{"formula": "Cd₂PbS₃", "sg": "P-3m1", "xc": "LDA", "remark": "doubtful: it includes the strain energy of another functional's geometry", "formation energy from the elements [eV/atom]": -0.59}
{"formula": "BeZnSeTe", "sg": "R3m", "xc": "PET-MAD-S 1.6 (machine-learned potential)", "formation energy from the elements [eV/atom]": -0.70}
{"formula": "Cs₃TaO₂S₂", "sg": "Imm2", "xc": "GGA-PBEsol", "formation energy from the elements [eV/atom]": -1.77}
{"formula": "Zr₃TaMn₈", "sg": "R3m", "case": "ferromagnetically ordered", "xc": "GGA-PBEsol", "formation energy from the elements [eV/atom]": -0.23}